Zn3Te2Br2 in Cm, #8 | HSE06 | computed minimum direct band gap 2.23 eV
WS2:Nb (N_Nb = 10^20.5 cm⁻³, T_growth = 1100 °C, anion share = 0.88) | HSE06 with charged-cell correction | acceptor ionization energy 0.177 eV
HfCu2Si2 in I4/mmm | r2SCAN | crystallographic density Dx 8.57 g/cm³ | ΔE vs. competing phases 21 meV/atom | atomisation energy per atom 5.09 eV atom⁻¹ | Fermi-level density of states 0.21 per eV per atom
Ba-Ni-Cu compound Ba3NiCu2 in Cmcm, #63 | r2SCAN | total magnetic moment per atom 0.00 Bohr magnetons per atom
H|Si2Ge2|H at −1% strain with 15×10¹² electrons per cm² | Quantum ESPRESSO (PBE, charged gate) | Stark-induced change in the band gap -128 meV | V_gate 2.06 V | capacitive equivalent oxide thickness (CET) 1.67 nm
CaLu2Se4 (calcium lutetium selenide) in R-3m, #166 | HSE06+D3 | volume 25.5 Å³/atom
TmNiGe3 in Cmmm, (100) surface, no spin | r2SCAN | workfunction 4.34 eV
Cs3TlV2O6F2 in C2 | HSE06 | computed bandgap energy 4.78 eV
Ge_(1−x)Si_x (x = 50%) doped with 10^19.85 cm⁻³ Ga and grown at 700 °C | VASP (PBEsol with hybrid band edges) | decimal logarithm of the hole number density per cubic centimetre 19.85 | acceptor ionization energy 0.0256 eV | chemical potential excess over saturation -0.0133 eV
lone Sn in HfO2, 2 nm on 1.6 nm of SiO2 | VASP (HSE06 single points, Freysoldt) | E_bind 0.000 eV | log10 Vt shift (mV) -0.666 | log10 of the gate leakage current density in A/cm² -4.15 | log₁₀ of the random telegraph signal (RTS) noise in µV 1.95
V2Si2O9 in Cm, #8 | DD-r2SCANH | computed bandgap energy 7.53 eV
3R-silver cobaltite, (01-18) surface, without spin polarization | r2SCAN+rVV10 | surface energy γ 1.86 J m-2
In2PAs on Ga2In2AsSb3 at +0% strain, cation first | Our DFT code (PBE) (remark: positive if it keeps its carrier in the second material) | valence band offset 0.446 eV | conduction band offset (CBO) -0.114 eV
Cu3Rh on Rh(111) | RPBE with the computational hydrogen electrode | overpotential for the oxygen reduction reaction 1.30 V | hydrogen overvoltage 0.25 V
4H-SiC, doped with 10^20 cm⁻³ Ga, grown at 1400 °C with anion share 1 | VASP (PBEsol) (remark: in holes, at the solubility limit) | log10 of the doping limit in cm⁻³ 17.89
Mg-Au compound MgAu3 in P63/mmc, #194 | r2SCAN | crystallographic density Dx 14.76 g/cm³ | ΔE vs. competing phases 6 meV/atom | atomisation energy per atom 3.40 eV atom⁻¹ | Fermi-level density of states 0.26 per eV per atom